crystal  space group  theory  result
Hg1 Se2 Te2 Zn3  No. 160  DFT (PBEsol)  volume 26.6 Å³/atom
Al2 As1 Ga2 N3  No. 35  hybrid DFT (HSE06)  theoretical band gap 0.30 eV